Computed values

formula  symmetry  case  method  remark  result
rhombohedral perovskite AlLaO3  -  Cr_Al, ground-state structure at each charge state q  r²SCAN  not checked against measurements  (0/+) level relative to the valence band maximum 1.07 eV
Al2MgO4 spinel  Fd-3m, No. 227  Ti_Mg  r2SCAN with HSE06 band edges  less sure for a partly filled d or f shell; the host's gap may be too narrow; this method missed its lab check  (+/2+) level relative to the valence band maximum 3.92 eV; (+/2+) level's depth below the conduction band minimum 3.27 eV; (0/+) level relative to the valence band maximum 5.41 eV; donor ionization energy (0/+) 1.77 eV
Aurivillius-phase SrBi2Ta2O9  Cmc21  Ir on Bi's site  HSE06  spin-orbit coupling matters here, and is left out; less sure for a partly filled d or f shell; the host's gap is unsure  (+/3+) level relative to the valence band maximum 1.57 eV; (+/3+) level's depth below the conduction band minimum 2.19 eV; (0/+) level relative to the valence band maximum 1.84 eV; donor ionization energy (0/+) 1.92 eV
zincblende Si0.5Ge0.5  F-43m, No. 216  Au_Si, alloy with ordered site occupancies, energetically preferred defect structure taken separately for each charge  r²SCAN  the spin is unsure; not checked against measurements  (0/+) level relative to the valence band maximum 0.12 eV; dε(+1/0)/dP, referenced to the VBM -1 meV/GPa; pressure dependence of the (+1/0) level depth below E_C, d(E_C − E_T)/dP -17 meV/GPa
B-Ta2O5  C2/c, No. 15  B_O, Wyckoff position 8f, coordinated by 2 Ta at 1.92 Å on average  r2SCAN with HSE06 band edges + a polaron self-interaction correction  the host's gap is unsure  (0/3+) level relative to the valence band maximum 4.00 eV; (0/3+) level's depth below the conduction band minimum 0.74 eV
gallium arsenide GaAs  -  (H_i + V_Ga) complex, ground-state structure at each charge state q  HSE06  -  (2−/−) level relative to the valence band maximum 0.47 eV; dε(-1/-2)/dP, referenced to the VBM -11 meV/GPa; pressure dependence of the (-1/-2) level depth below E_C, d(E_C − E_T)/dP 129 meV/GPa
ordered Hf0.5Zr0.5O2  P-1, No. 2  Ce_Zr, atomically ordered alloy  G₀W₀@r2SCAN + r2SCAN relaxation energies  less sure for a partly filled d or f shell; the host's gap may be too narrow; not converged with the cell's size; not checked against measurements  acceptor ionization energy (−/0) 3.65 eV
1T-HfS2  P-3m1, No. 164  Ti_Hf  G₀W₀@r2SCAN + r2SCAN+rVV10 relaxation energies  less sure for a partly filled d or f shell; not converged with the cell's size; not checked against measurements  acceptor ionization energy (−/0) 1.73 eV
Al7BN8  Cm, No. 8  Cr_B, atomically ordered alloy  G₀W₀@r2SCAN + r2SCAN relaxation energies  less sure for a partly filled d or f shell; a charge may not be stable; an unsure finite-size correction; the host's gap may be too narrow; not converged with the cell's size; not checked against measurements  (2+/3+) level relative to the valence band maximum 0.24 eV
corundum (Al2O3)  -  (Zn_Al + Mg_Al) complex, ground-state structure at each charge state q  DD-r2SCAN  its two charges lie on unlike sites or axes; not checked against measurements  acceptor ionization energy (−/0) 1.83 eV; dε(0/-1)/dP, referenced to the VBM -4 meV/GPa; pressure dependence of the (0/-1) level depth below E_C, d(E_C − E_T)/dP 55 meV/GPa
cubic BAs  -  Sc_B  r2SCAN with HSE06 band edges  less sure for a partly filled d or f shell; a charge may not be stable  (0/+) level relative to the valence band maximum 0.20 eV; donor ionization energy (0/+) 1.62 eV
Co on Mo's site beside a vacancy of Te in free-standing monolayer 2H-MoTe2  -  -  dielectric-dependent range-separated hybrid r2SCAN  such values missed their lab check  (+/2+) level relative to the valence band maximum -0.13 eV; (+/2+) level's depth below the conduction band minimum 2.03 eV; Fermi-level position of the +2/+1 charge-state transition, with the vacuum level as zero -5.53 eV; (0/+) level relative to the valence band maximum 0.30 eV; donor ionization energy (0/+) 1.60 eV; Fermi-level position of the +1/0 charge-state transition, with the vacuum level as zero -5.09 eV
indium nitride InN  -  Cd_In  DD-RSH-CAM  an unsure finite-size correction; not converged with the cell's size; a charge may not be stable; this method missed its lab check  acceptor ionization energy (−/0) 0.63 eV; (−/0) level's depth below the conduction band minimum 0.05 eV
ScAl7N8  Cm  Mn on Sc's site, an ordered alloy  DD-RSH-CAM  less sure for a partly filled d or f shell; this method missed its lab check  (+/2+) level relative to the valence band maximum 0.90 eV; (+/2+) level's depth below the conduction band minimum 5.10 eV; (0/+) level relative to the valence band maximum 1.55 eV; donor ionization energy (0/+) 4.45 eV; acceptor ionization energy (−/0) 2.55 eV; (−/0) level's depth below the conduction band minimum 3.45 eV
ordered ZnSe0.25S0.75  P-43m, No. 215  Ge_S, atomically ordered alloy  HSE06  the host's gap may be too narrow  (+/4+) level relative to the valence band maximum 0.57 eV; (+/4+) level's depth below the conduction band minimum 2.47 eV; (0/+) level relative to the valence band maximum 0.89 eV; donor ionization energy (0/+) 2.14 eV; acceptor ionization energy (−/0) 1.88 eV; (−/0) level's depth below the conduction band minimum 1.16 eV
monoclinic HfO2  P21/c  Ta on Hf's site next to interstitial N, in its lowest form at each charge  HSE06  the pair may not be bound; not checked against measurements  (2+/3+) level relative to the valence band maximum 1.82 eV; dε(+3/+2)/dP, referenced to the VBM -20 meV/GPa; pressure dependence of the (+3/+2) level depth below E_C, d(E_C − E_T)/dP 20 meV/GPa